DFT results

According to HSE06-D3(BJ)//r2SCAN+rVV10, imidazole adsorbed on methylated a-SiO2 (SiOCH model) with 2.8 Si-CH3 and 1.4 OH per nm² (1.45 nm² cell) (remark: not checked against measurements; one patch of a glass that a learned potential made; the slab may have a lower form) has a molecular adsorption energy (negative if bound) of -1.13 eV.

At the r2SCAN+rVV10 level, bis(tert-butylimido)bis(dimethylamido)molybdenum adsorbed on a full inhibitor layer of aniline (bound by aniline → C6H6N* + ½ H2; 4.5 per nm²), less one molecule per cell, on TiN(100) (clean surface) (1.78 nm² cell) (remark: not checked against measurements) shows a molecular adsorption energy (negative if bound) of -0.74 eV.

At the HSE06-D3(BJ)//r2SCAN+rVV10 level, tetrakis(tert-butoxo)hafnium adsorbed on a full inhibitor layer of trimethoxy(propyl)silane (bound by Si(nPr)(OMe)3 + H* → SiC5H13O2* + CH4O; 2.5 per nm²), less one molecule per cell, on amorphous HfO2 with 6.7 OH/nm² (1.19 nm² cell) (remark: not checked against measurements; crowded by its periodic images; one patch of a glass that a learned potential made) shows a molecular adsorption energy (negative if bound) of -1.21 eV.

At the HSE06-D3(BJ)//r2SCAN+rVV10 level, H2O adsorbed on a full inhibitor layer of acetylacetone (enol) (bound by Hacac + OH* → C5H7O2* + H2O; 3.1 per nm²) on amorphous Ta2O5 with 4.7 OH/nm² (1.27 nm² cell) (remark: r2SCAN+rVV10 missed its lab check on layers' densities and losses; one patch of a glass that a learned potential made; the slab has a lower form) shows a molecular adsorption energy (negative if bound) of -0.51 eV.

According to HSE06-D3(BJ)//r2SCAN+rVV10, W(CO)6 adsorbed on a full inhibitor layer of aniline (bound by aniline + OH* → C6H6N* + H2O; 4.5 per nm²), less one molecule per cell, on amorphous Al2O3 with 7.2 OH per nm² (1.11 nm² cell) (remark: not checked against measurements; one patch of a glass that a learned potential made; the slab has a lower form) has a molecular adsorption energy (negative if bound) of -0.60 eV.

According to optB88-vdW//r2SCAN+rVV10, bis(ethylbenzene)molybdenum adsorbed on a full inhibitor layer of butanal (bound by butanal → C4H7O* + ½ H2; 5.9 per nm²), less one molecule per cell, on Mo(110) (clean surface) (1.54 nm² cell) (remark: not checked against measurements) has a molecular adsorption energy (negative if bound) of -0.88 eV.

According to ωB97M-V//r2SCAN+rVV10, SiH3Cl adsorbed on Si(100)-(2×1), with one Cl on each dimer atom (1.18 nm² cell) (remark: not checked against measurements) has a molecular adsorption energy (negative if bound) of -0.23 eV.

According to r2SCAN+rVV10, tricarbonyl(trimethylenemethane)ruthenium adsorbed on a full inhibitor layer of acetylacetone (enol) (bound by Hacac + NH2* → C5H7O2* + NH3; 3.4 per nm²) on a-Si3N4 with an areal density of 4.3 per nm² for NH2 and 4.3 per nm² for NH (1.16 nm² cell) (remark: not checked against measurements; one patch of a glass that a learned potential made; the slab has a lower form) has a molecular adsorption energy (negative if bound) of -0.48 eV.

At the r2SCAN+rVV10 level, tricarbonyl(trimethylenemethane)ruthenium adsorbed on a full inhibitor layer of acetylacetone (enol) (bound by Hacac → C5H7O2* + ½ H2; 2.7 per nm²), less one molecule per cell, on Cu(111) (clean surface) (1.48 nm² cell) (remark: not checked against measurements; the inhibitors move aside, over an unknown barrier) shows a molecular adsorption energy (negative if bound) of -1.08 eV.

According to optB88-vdW//r2SCAN+rVV10, HCOOH adsorbed on Ru(0001) (clean surface) (1.01 nm² cell) (remark: not checked against measurements) has a molecular adsorption energy (negative if bound) of -0.84 eV.

According to optB88-vdW//r2SCAN+rVV10, tetrakis(dimethylamido)hafnium adsorbed on a full inhibitor layer of acetylacetone (enol) (bound by Hacac → C5H7O2* + H*; 2.6 per nm²) on bare C54 TiSi2(001) surface (1.57 nm² cell) (remark: not checked against measurements; the slab has a lower form) has a molecular adsorption energy (negative if bound) of -0.76 eV.

According to optB88-vdW//r2SCAN+rVV10, tetrakis(dimethylamido)hafnium adsorbed on a full inhibitor layer of aniline (bound by aniline + OH* → C6H6N* + H2O; 3.8 per nm²), less one molecule per cell, on disordered RuO2/Ru(0001) with 3.8 OH nm⁻², a stand-in for ruthenium's native oxide (1.57 nm² cell) (remark: not checked against measurements; its electronic state is in doubt; one patch of a glass that a learned potential made) has a molecular adsorption energy (negative if bound) of -1.28 eV.

At the r2SCAN+rVV10 level, (cyclopentadienyl)tris(dimethylamido)hafnium adsorbed on a full inhibitor layer of aniline (bound by aniline → C6H6N* + ½ H2; 2.0 per nm²), less one molecule per cell, on W(110) (clean surface) (1.48 nm² cell) (remark: not checked against measurements) shows a molecular adsorption energy (negative if bound) of -2.24 eV.

At the optB88-vdW//r2SCAN+rVV10 level, tricarbonyl(trimethylenemethane)ruthenium adsorbed on a full inhibitor layer of (dimethylamino)trimethylsilane (bound by SiMe3(NMe2) + H* → SiC3H9* + C2H7N; 3.4 per nm²), less one molecule per cell, on amorphous TiO2 with 4.1 OH/nm² (1.46 nm² cell) (remark: not checked against measurements; one patch of a glass that a learned potential made) shows a molecular adsorption energy (negative if bound) of -0.76 eV.

At the r2SCAN+rVV10 level, tetrakis(ethylmethylamido)hafnium adsorbed on hydroxylated m-ZrO2(-111) surface (4.5 bridging OH/nm²) (1.33 nm² cell) (remark: not checked against measurements; includes a rearrangement of the surface) shows a molecular adsorption energy (negative if bound) of -2.36 eV.